Computed values

DD-PBE0 on HSE06 geometries gives the Ta_Hf-S_O associate in monoclinic hafnium oxide (q = -1, S = 1, 3-coordinate O site, mean O–Hf distance 2.08 Å, near-C1 symmetry) a summed spin population Σρ(Hf) of 0.22 electrons, a summed spin population Σρ(O) of 0.49 electrons, a summed spin population Σρ(S) of 0.06 electrons and a summed spin population Σρ(Ta) of 1.23 electrons.

PBEsol on HSE06 geometries gives Mn on Hf's site in HfZrO4 (space group Pc) (polar orthorhombic phase, Hf and Zr in alternate (001) planes, charge -1, spin 2, about C1 symmetry) a summed spin population Σρ(Hf) of 0.02 electrons, a summed spin population Σρ(Mn) of 3.69 electrons, a summed spin population Σρ(O) of 0.25 electrons and a summed spin population Σρ(Zr) of 0.04 electrons.